[DFT-r2SCAN] ScP₃O₈F₂ [No. 1]: density = 2.63 g/cc, signed distance to the hull of all other phases (positive above) = -10 meV per atom, crystal binding energy relative to isolated atoms = 5.53 eV/atom
[DFT-HSE06] Cs₂BaTe₂ (cesium barium telluride) [No. 164]: theoretical minimum direct band gap = 2.98 eV